DFT results

At the transition-state theory on optB88-vdW//r2SCAN+rVV10 level, the reaction O-H* + Ru(chd)(CO)3 → O-Ru(CO)3(chd·H)* (Ru(chd)(CO)3 = tricarbonyl(1,3-cyclohexadiene)ruthenium) at a full inhibitor layer of acetic acid (bound by AcOH + OH* → C2H3O2* + H2O; 3.4 per nm²) on amorphous SiO2 with 4.1×10¹⁴ OH/cm² (1.45 nm² surface unit cell, gas-phase pressure of 10 Pa) (remark: not checked against measurements; one patch of a glass that a learned potential made; the slab has a lower form; with estimated vibrations) shows a log10 of the rate constant of the reaction from the adsorbed state in s⁻¹ (250 °C) of -16.3.